Calculated properties

Crystal & Symmetry & System & Method & Remark & Result \\
\hline
wurtzite AlN & P63mc & interstitial H, charge +1, atom: N with 1 H at 1.01 Å and 3 Al at 1.90 Å, 1.0 Å from the defect & r2SCAN ΔSCF & such values missed their lab check & change in nitrogen 1s binding energy from its perfect-crystal value 1.62 eV; initial-state component of the nitrogen 1s XPS chemical shift, referenced to the defect-free host 1.29 eV; final-state term of the N 1s CLS (referenced to the defect-free bulk) 0.33 eV \\
cation-codoped polar orthorhombic HfO₂ containing La (3.12% of cation sites) and Nb (3.12% of cation sites) & - & zero stress, one Hf₃₀LaNbO₆₄ special quasirandom structure (SQS) & r2SCAN & not checked against measurements & unit-cell parameter a 5.264 Å; b 5.049 Å; lattice constant c 5.078 Å \\
baddeleyite (zirconium(IV) oxide) & - & tellurium-on-oxygen substitution, on O bonded to 4 Zr at 2.21 Å on average, magnetization 1 μB per cell at charge +5 and 0 μB per cell at charge +4, not the lowest-energy form at charge +4 & DD-r2SCAN & it has rearranged away from the named sites; one charge is never the lowest (negative U); an unsure charge correction; the host also self-traps holes; such values missed their lab check & vertical PL energy, valence band hole captured by the defect at q = +4 0.77 eV; E_abs for hole photoemission to the valence band from q = +5 (vertical) 2.62 eV \\
the aqueous cleavage of the Si-O bond of SiF3-OSO2OH (a cluster model of SiO2 in sulfuric acid) by HF & - & 3 further explicit waters, etchant at 1 mol/L, associative path & ωB97M-V/C-PCM//B3LYP-D4 & this method missed its lab check; no saddle was found, so a constrained structure stands in for it & Gibbs free energy ΔG at 25 °C of the second transition state, in which the Si–O bond breaks and H is transferred, referenced to infinitely separated reactants -28.8 kJ/mol \\